Calculated properties

TaNbS₅ in I4mm was studied in MACE-MPA-0 (machine-learned potential), where its atomic volume equals 35 A^3/atom. Ga2Al3Sb5 in Cm (-1.5% biaxial strain in the (001) plane) was studied in PBE, where its atomic volume equals 30 A^3/atom. Within PBEsol, YInGaN₃ in C2/m (at 12 GPa) is found to have an atomic volume of 12 A^3/atom. RbKNiSb₂ in Cmcm was studied in PBE, where its atomic volume equals 33 A^3/atom.